First-principles data

When Se vacancy in wurtzite MgSe in P63mc is calculated with r²SCAN+rVV10 with HSE06 band edges (remark: further charges may be stable), the trap level E_t − E_v (0/+2) is 2.00 eV and the trap depth E_c − E_t (0/+2) is 1.68 eV.
When V_Te in ordered CdTe0.5Se0.5 in No. 122 is calculated with r²SCAN+rVV10 with HSE06 band edges (remark: further charges may be stable), the trap level E_t − E_v (0/+2) is 0.87 eV and the trap depth E_c − E_t (0/+2) is 0.59 eV.